Crystal & Space group & Case & experiment & Method & Remark & Result \\
\hline
NiAs-type CuSn & P6₃/mmc & - & a = 4.2, c = 5.1 Å (NiAs type (B8)) & DFT-r2SCAN & - & lattice constant a 4.137 Å; lattice constant c 5.016 Å \\
clean Mo(110) surface & - & bis(ethylbenzene)molybdenum adsorbed on a full inhibitor layer of acetylacetone (enol) (bound by Hacac → C5H7O2* + ½ H2; 3.3 per nm²), A = 1.54 nm², P = 10 Pa & - & transition-state theory on optB88-vdW//r2SCAN+rVV10 & not checked against measurements; with estimated vibrations & log10 of the equilibrium fractional coverage by the intact molecule, ignoring reactions (250 °C) -6.4 \\